Simulation summary

amorphous Si₃N₄ with 4.3×10¹⁴ cm⁻² NH₂ and 4.3×10¹⁴ cm⁻² NH, reaction N-H* + RuCpEt(CO)2 → N-RuEt(CO)2* + CpH (RuCpEt(CO)2 = dicarbonyl(cyclopentadienyl)(ethyl)ruthenium), cell footprint 1.16 nm², gas pressure set to 10 Pa; transition-state theory on r2SCAN+rVV10 (remark: this method missed its lab check on sticking probabilities; a higher saddle may lie on the way; its edge-sharing tetrahedra may be unusually reactive; one patch of a glass that a learned potential made; the slab has a lower form); Arrhenius parameter Ea for the rate constant from the adsorbed state at 250 °C: 1.55 eV; log10(A / s⁻¹) for the reaction from the adsorbed state at 250 °C: 12.1; log10 of the forward rate constant from the adsorbed state (s⁻¹) at 250 °C: -2.8; log10 of the reverse rate constant in s⁻¹ at 250 °C: 9.1; log10 of the reaction probability at 250 °C: -13.8
α-cristobalite SiO₂(101) with single silanols (one OH per surface Si) at 4.9 per nm², reaction O-SiMe2(NMe2)* + H2O + H2O → O-SiMe2(OH)* + HNMe2 + H2O (co-reactant's ligand exchange; following O-H* + SiMe2(NMe2)2 → O-SiMe2(NMe2)* + HNMe2; the grafted Si is bonded to one O of the surface), slab model with a 1.63 nm² lateral cell; rev-vdW-DF2//r2SCAN+rVV10 (remark: not checked against measurements); adsorption energy of both molecules together, before reaction, negative if bound: -0.71 eV; net reaction energy including product desorption, from separated reactants to separated products: -0.20 eV; energy of the separated products relative to the separated reactants, at the best site found: -0.39 eV; ΔE_rxn from the separated reactants to the adsorbed products, prior to desorption: -1.10 eV; energy cost of releasing both volatile products from the surface into the gas phase: 0.90 eV
an extra Li atom in silicon-rich hydrogenated amorphous silicon nitride (SiN:H) with 13% H, Fermi level at mid-gap; r2SCAN+rVV10 on r2SCAN geometries (remark: not checked against measurements; the glass is a bond-switching model); most stable charge state: 1 e
D022 Al₃Ti, after r2SCAN structural relaxation; HSE; ρ₀λ product along a (constant mean free path approximation): 14.1 ×10⁻¹⁶ Ω m²; ρ₀λ product along c (constant mean free path approximation): 15.2 ×10⁻¹⁶ Ω m²; product of bulk resistivity and electron mean free path ρ0λ (constant λ, conductivity averaged over directions): 14.4 ×10⁻¹⁶ Ω m²
cubic Y₂O₃, point defect Ta(Y), Wyckoff position 24d, coordinated by 6 O at an average distance of 2.28 Å; r2SCAN with HSE06 band edges (remark: spin-orbit coupling matters here, and is left out; less sure for a partly filled d or f shell; the carriers may be the host's own; a charge may not be stable; the host's gap may be too narrow); (−/0) thermodynamic transition level above the valence band edge: 5.15 eV; (−/0) thermodynamic transition level below the conduction band edge: 0.51 eV
amorphous In-Ga-Zn oxide (In:Ga:Zn = 4:1:1), Zn atom (bonded to 3 O at 1.82 to 1.94 Å), defect-free, quenched sample 2; LAK on r2SCAN geometries (remark: such values missed their lab check; a learned potential made the glass); ⁶⁷Zn quadrupole coupling constant (C_Q): 57.5 MHz
reaction HMe-amd* → Me-amd* + H* on Si-terminated CoSi2(111), HMe-amd: N,N'-dimethylacetamidine, Me-amd: N,N'-dimethylacetamidinate; rev-vdW-DF2 (remark: not checked against measurements); reaction energy for separately adsorbed reactants and products: -0.36 eV
indium gallium oxide (amorphous, 3 In per 1 Ga), Ga atom (neighbours O at 1.80, 1.85 and 1.87 Å; H at 1.61 Å; nearest metal In at 3.02 Å; 1.61 Å from the defect) at an O vacancy holding two H (charge 0; as two H on metals; the missing O was bonded to 1 In and 2 Ga; nearest metals Ga at 1.8 Å, In at 2.2 Å, Ga at 2.5 Å, Ga at 2.9 Å and Ga at 3.5 Å); LAK ΔSCF on r2SCAN geometries (remark: not checked against measurements; a learned potential made the glass); Ga 2p XPS binding energy shift vs. the mean over Ga atoms in the defect-free film: 0.04 eV
the reaction CH3CC* → CH2CC* + H* on Al-terminated Al3Ta(110); harmonic transition-state theory on rev-vdW-DF2 (remark: this method missed its lab check on barriers); log₁₀ of the forward rate constant kf (s⁻¹) at 200 °C: -0.2; log₁₀ of the forward rate constant kf (s⁻¹) at 300 °C: 2.0; log₁₀ of the forward rate constant kf (s⁻¹) at 400 °C: 3.6; log10 of the reverse rate constant in s⁻¹ at 300 °C, per site at unit coverages: 5.9
diamond cubic Si in Fd3̄m, #227, point defect Feᵢ, charge +1, spin 3/2, about C3v symmetry, nucleus: Si with 4 Si at 2.35 to 2.42 Å and 1 Fe at 2.43 Å, 2.43 Å from the atom with the most spin, mean of 3 alike; PBEsol on HSE06 geometries; atomic spin population (Voronoi partitioning): 0.060 electrons
Al_In with added H near the a-Al₂O₃/a-In₃GaZn₂O₈ interface, 2.3 Å from interface 1 on the amorphous In₃GaZn₂O₈ side; TASK (remark: one site in one model; one charge is only metastable; the glass itself may hold the carrier; the same calculation in HSE06 missed its lab check); ε(+1/0) − E_VBM, a-In₃GaZn₂O₈: 3.01 eV; ε(+1/-1) − E_VBM, a-In₃GaZn₂O₈: 2.42 eV
gas-phase reaction PCl2(NMe2) → PCl2 + NMe2; PBE0-D3(BJ); length of the P-N bond to the dissociating ligand before dissociation: 1.656 Å; total Wiberg-Mayer bond index to the leaving ligand: 1.03; k_rel (relaxed force constant) of the bond undergoing dissociation: 416 N/m; q_Bader(leaving ligand) in the reactant: -0.64 e; vertical bond dissociation energy, electronic energy only: 312 kJ mol⁻¹
amorphous InGaZnO4, O atom (bonded to 2 In and 1 Ga; 3.82 Å from the defect) at an O vacancy (charge 0; the missing O was bonded to 1 Ga and 2 Zn; nearest metals Ga at 1.5 Å, Zn at 1.5 Å, Zn at 2.2 Å, Ga at 3.2 Å and Ga at 3.6 Å); LAK on r2SCAN geometries (remark: such values missed their lab check; a learned potential made the glass); NQCC C_Q for ¹⁷O: -4.48 MHz
gaseous ReCp(CO)2(N2); PBE0-D3(BJ); shortest Re-C distance, centre to ligand: 1.904 Å; r_max(Re–C), central atom to ligand: 2.302 Å; Re-N internuclear separation (center-ligand): 1.967 Å; IAO charge on the central Re: 0.60 e; q(Re) of the central atom from Bader analysis: 1.25 e
isolated slab of 10 cation layers cut parallel to the (010) plane of β-Ga₂O₃ (space group C2/m), hkl in the 12.2 × 3.0 × 5.8 Å cell setting, 2 NH₃/69 Å² adsorbed on each face; PBEsol on r2SCAN+rVV10 geometries (remark: not checked against measurements; sensitive to the arrangement of H); magnitude of the vacuum potential step across the slab: 0.00 eV
the reaction WH2Cp2* → WH2(cyclo[CCHCHCHCH])(Cp)* + H* on W(110); rev-vdW-DF2 (remark: it probably has a faster way to split); C-H bond length in the transition state (breaking bond): 1.69 Å; imaginary frequency of the transition state (magnitude, rigid slab): 1045 cm-1; net Bader charge of the adsorbate at the transition state: -1.53 e; ZPE difference between transition state and initial state: -0.16 eV